At the GFN1-xTB (tight binding) level, Co3IrSi4 (R3) shows an elastic stiffness coefficient c44 of 66.05 GPa, a Poisson's ratio (Hill) of 0.339, a longitudinal acoustic velocity (polycrystalline average) of 5.594 km/s, a speed of sound (shear waves, polycrystal) of 2.763 km/s and a θ_D from the mean sound velocity of 399.4 K.
According to MACE-MPA-0 (machine-learned potential), Ti2PbSrO6 (No. 107) has an elastic stiffness coefficient c11 of 280.0 GPa, an elastic stiffness coefficient c12 of 75.51 GPa, an elastic stiffness coefficient c13 of 72.06 GPa, an elastic stiffness coefficient c33 of 80.44 GPa and an elastic stiffness coefficient c44 of -9.96 GPa.
According to DFT (PBE), Al2CuRh (No. 123) has a DOS within ~0.2 eV of E_F of 0.306 states/eV per atom, a ⟨v_F⟩ of 7.179 10⁵ m/s, a Hill shear modulus of 65.25 GPa, an E_VRH of 171.2 GPa, an elastic stiffness coefficient c11 of 207.3 GPa and an elastic stiffness coefficient c12 of 120.9 GPa.
At the DFT (PBEsol) level, Ni2CoSi6 (No. 71) (-1.5% biaxial strain in the (001) plane) shows a lattice parameter a of 3.723 angstrom, a cell length b of 5.270 angstrom, a c of 11.45 angstrom, a calculated density of 5.099 g/cm^3, a mean nearest-neighbour distance of 2.288 angstrom and a shortest bond length from Si to its first coordination sphere of 2.281 angstrom.